DFT results

When the dissociation of adsorbed CH3CH2CH2CH2 into adsorbed CH3CH2CH2CH and H on Co(0001) is calculated with r2SCAN+rVV10//rev-vdW-DF2 (remark: the same calculation in rev-vdW-DF2 missed its lab check), the reaction barrier measured from the adsorbed reactant is 0.78 eV.